Computed values

| Formula | Space group | Theory | Remark | Heat of formation [eV per atom] | experimental value |
|---|---|---|---|---|---|
| K₂Rb₂SeSO₆ | P3m1, #156 | r2SCAN+D3(BJ) | - | -1.78 | - |
| Pd2NiSn4 | R-3m | optB86b-vdW | doubtful: it includes the strain energy of another functional's geometry | -0.38 | - |
| ordered In₀.₅Al₀.₅P₀.₅Sb₀.₅ | P3m1, #156 | r2SCAN+SOC | doubtful: it includes the strain energy of another functional's geometry | -0.34 | - |
| KAg2PSe4 | I-42m | DFT-r2SCAN | - | -0.48 | - |
| ordered Cd₀.₅Hg₀.₂₅Zn₀.₂₅Te | P3m1, #156 | BLYP | - | -0.44 | - |
| Zr₃Pd₄P₄ | I4̄2m, #121 | DFT-r2SCAN | - | -0.92 | - |
| Y₂Se₃ | C2/c, #15 | r2SCAN+SOC | - | -2.19 | - |
| Al7P3As3Sb | R3m | DFT (LDA) | doubtful: it includes the strain energy of another functional's geometry | -0.48 | - |
| LiSO₃F | C2/m, #12 | MS-B86bl | doubtful: it includes the strain energy of another functional's geometry | -1.69 | - |
| GaAsO₃ | R3m, #160 | RPA@r2SCAN | - | -1.67 | - |
| LiSe₈ | C2/m, #12 | DFT (LDA) | - | -0.04 | - |
| HfO₂ | Pmn2₁, #31 | r2SCAN+rVV10 | doubtful: it includes the strain energy of another functional's geometry | -3.95 | HfO2 (monoclinic, P21/c): formation enthalpy = -1117.6 kJ/mol (298 K, combustion calorimetry) |
| AlInAsBi | Pmm2 | PET-MAD-S 1.6 (machine-learned potential) | - | -0.21 | - |
| Ca₂Pt₂Cd | Immm, #71 | WC | doubtful: it includes the strain energy of another functional's geometry | -0.83 | - |
| Zr₂PdSb₃ | P4̄m2, #115 | DFT-HSE06 | - | -0.74 | - |
| K₂TiH₅ | P4/mmm, #123 | PET-OMat-S (machine-learned potential) | - | -0.13 | - |
| In7P2As2Sb3 | I-4m2 | DFT-PBEsol | - | -0.11 | - |
| PdPtAg₁₀ | C2/m, #12 | MS2 | doubtful: it includes the strain energy of another functional's geometry | -0.01 | - |
| PbCd₂SSe₂ | P3m1, #156 | rSCAN | doubtful: it includes the strain energy of another functional's geometry | -0.66 | - |
| ScInAl2N4 | R-3m | SCAN | - | -1.18 | - |
| LiAu₂Sn | Fm3̄m, #225 | DFT-PBEsol | - | -0.39 | - |
| ZrTaIr₆ | P4/mmm, #123 | DFT (LDA) | doubtful: it includes the strain energy of another functional's geometry | -0.71 | - |
| CoAg₃C₆As₆ | P3̄1m, #162 | DFT (LDA) | doubtful: it relaxed to a cell whose proportions differ from the given one's by over 8% | 1.48 | - |
| CrTaF₆ | Fm3̄m, #225 | DFT-r2SCAN | - | -2.97 | - |